Simulation summary

When a Si atom (in a molecule with no bond to the surface; bonded to 3 H and N) of intact adsorbed SiH3(NiPr2) on (101) face of alpha-cristobalite SiO₂ carrying 4.9 hydroxyls per square nanometre as single silanols (coverage 0.61 per nm²) is calculated with r²SCAN+rVV10, the shortest bond length Si-H is 1.48 Å, the longest bond length Si-H is 1.49 Å, the bond length Si-N is 1.75 Å and the height above the adsorbate-free surface's top heavy atom is 2.5 Å.